Calculated properties

At the HSE06 level, As2S3 (P4132) shows a calculated least direct gap of 3.42 eV. Experimentally, As2S3 (phase not stated) has a smallest direct gap of 2.9 eV (single crystal, optical absorption and reflectivity). At the HSE06 level, Rh2Ge3Te3 (R-3) shows a calculated least direct gap of 0.80 eV.